Computed values

Compound	Symmetry	Theory	Remark	Result
trigonal Ga2In2MgSr	P-3m1	DFT-r2SCAN	-	Re ε_r at 633 nm wavelength -16; imaginary dielectric function ε_2(633 nm) 28
Zr3Au4	I4/mmm	DFT-r2SCAN	-	Zr 4d orbital occupancy per atom 3.1; centre of gravity of the occupied Zr 4d states with respect to the Fermi energy -2.22 eV; Au 5d orbital occupancy per atom 9.6; centre of gravity of the occupied Au 5d states with respect to the Fermi energy -5.23 eV
Y2Co3	Cmce	DFT-r2SCAN	-	formation enthalpy -0.11 eV atom⁻¹
trigonal AlScTeO6	P-31c	DFT-r2SCAN	-	electron DOS mass m_de 2.7 m₀; N_c at 300 K 1.1e+20 cm⁻³; energy offset of the second conduction band from the first 0.48 eV; hole effective mass 3.5 m₀; m_h* (DOS) 13 m₀; effective density of states in the valence band at 300 K 1.2e+21 cm⁻³
SrPb3Sn2Se6	C2/m	r2SCAN+rVV10	-	electric field gradient V_zz at Sr 0.88 ×10²¹ V/m²; quadrupole asymmetry parameter for strontium 0.39; Sr quadrupolar coupling magnitude 6.48 MHz; position of the highest-frequency peak in the strontium NQR spectrum 1.07 MHz; electric field gradient V_zz at Sn -0.28 ×10²¹ V/m²; quadrupole asymmetry parameter for tin 0.93
tetragonal AuNiLa2C	P4/mmm	DFT-r2SCAN	-	imaginary part of the interband dielectric function at 3 eV 5.9; imaginary part of the interband dielectric function at 5 eV 5.9
monoclinic Bi2DyTl3S6	C2/m	r2SCAN+rVV10	4f levels left out	energy above the convex hull 0.0 meV atom⁻¹; density ρ 7.26 g/cm^3; formation enthalpy with spin-orbit coupling -0.836 eV atom⁻¹
tetragonal Ag2ZrMg	P4/mmm	DFT-r2SCAN	-	mean net atomic charge of Mg from Bader analysis 1.54 e; mean net atomic charge of Zr from Bader analysis 1.26 e; mean net atomic charge of Ag from Bader analysis -1.40 e
PbMnO3	C2/c	r2SCAN+U	-	formation enthalpy -1.61 eV atom⁻¹
RaInSb	Pnma	r2SCAN+rVV10	-	Re ε_r at 633 nm wavelength 12; imaginary dielectric function ε_2(633 nm) 16
monoclinic LaSbS2Br2	P2_1/c	r2SCAN+rVV10	-	bulk-to-shear modulus ratio 1.79; longitudinal sound velocity v_L 3.11 km s⁻¹; transverse speed of sound 1.76 km s⁻¹; average speed of sound 1.96 km s⁻¹; θ_D 191 K; κ_ph,min 0.40 W/(m K)
tetragonal Ir2ZrHfLi2Ge2	P-4m2	DFT-r2SCAN	-	d_NN(Hf–Ir) 2.69 Å; d_NN(Ir–Ge) 2.69 Å; d_NN(Li–Ge) 2.70 Å; d_NN(Li–Hf) 2.70 Å; d_NN(Li–Zr) 2.71 Å
rhombohedral Co9Sc2La	R-3m	DFT-r2SCAN	-	N(E_F) 0.99 per eV per atom
monoclinic Mn3CrP4	Pm	DFT-r2SCAN	-	V/N 13.8 A^3/atom
monoclinic BeBiCsS3	P2_1/m	r2SCAN+rVV10	-	energy above the convex hull 60 meV atom⁻¹; cohesion energy 3.72 eV atom⁻¹; density ρ 4.42 g/cm^3; formation enthalpy with spin-orbit coupling -0.920 eV atom⁻¹
trigonal AlMgIO6	P-31c	DFT-r2SCAN	-	mean Bader atomic volume of magnesium 5.1 Å³; mean Bader atomic volume of aluminum 3.1 Å³; mean Bader atomic volume of iodine 8.2 Å³; mean Bader atomic volume of oxygen 13.1 Å³